First-principles data

At the r2SCAN with HSE06 band edges level, the O_Sb defect in Pa3Rh3Sb4 in I-43d, cubic shows a ZPL position for hole capture by a center of charge -2 of 0.54 eV, a reorganization energy for hole capture by the q = -2 defect of 0.07 eV, an emission peak energy for radiative hole capture in charge state -2 of 0.47 eV and a FWHM at 300 K of the luminescence from hole capture by a centre of charge -2 of 0.14 eV. At the r²SCAN level, the (001) surface of Ba3Pd3In in Cmcm, orthorhombic (terminated by a half layer of BaPd over Ba) shows an E_vac − EF of 2.48 eV. At the r²SCAN level, the (10-11) surface of LaMg2 in P63/mmc, hexagonal (terminated by a half layer of Mg over 2 Mg) shows a surface energy per unit area of 0.87 J m⁻². At the r²SCAN level, Bi5Ru2O12 in C2/m, monoclinic shows an average volume per atom of 14.4 Å^3/atom. At the r2SCAN+rVV10 level, the (001) surface of Sr2ZnBiN in P21/m, monoclinic (terminated by Sr over Bi, from the bulk band edges) shows an E_vac − E_VBM of 2.45 eV. According to DD-RSH-CAM, In on Ti's site in rutile TiO2 in P42/mnm (remark: further charges may be stable) has a zero-phonon transition energy for electron capture by the q = 0 defect of 3.21 eV, a reorganisation energy λ for electron capture by a centre of charge 0 of 1.53 eV, an average phonon energy for electron capture in charge state 0 of 57 meV, a lower-bound estimate of the Huang–Rhys parameter S for electron trapping in charge state 0 of 26.8, a classical electron capture barrier for charge state 0 of 0.47 eV and a photoluminescence peak energy for radiative recombination of a conduction-band electron with the defect in charge state 0 of 1.69 eV. At the r²SCAN level, the neutral V_O defect in potassium nitrite (KNO2) in Cm, monoclinic (O-rich) shows a formation energy of 2.45 eV. At the r2SCAN+U level, the (10-11) surface of O3-sodium chromite (terminated by a half layer of Na over O, from the bulk band edges) shows a conduction band minimum below the vacuum level of 0.38 eV.